- alpha-Si<sub>3</sub>N<sub>4</sub> (P31c), Ce<sub>Si</sub> defect, on the 6c site with 4 N neighbours at a mean 1.74 Å: DD-RSH-CAM distance from the Ce atom to its nearest neighbour, N (charge +2) 2.04 Å, displacement of the Ce atom from the lattice site (charge +2) 0.46 Å, distance from the Ce atom to its nearest neighbour, N (charge 0) 2.07 Å, displacement of the Ce atom from the lattice site (charge 0) 0.20 Å, distance from the Ce atom to its nearest neighbour, N (charge -1) 2.29 Å, displacement of the Ce atom from the lattice site (charge -1) 2.15 Å